First-principles data

[r²SCAN with spin–orbit coupling] Nb2Mn3Co (P63/mmc): orbital moment μL of Nb for spins parallel to the c axis = -0.005 Bohr magnetons, orbital moment μL of Co for spins parallel to the c axis = 0.069 Bohr magnetons, Nb orbital moment for magnetization along [120] = -0.005 Bohr magnetons, Co orbital moment for magnetization along [120] = 0.056 Bohr magnetons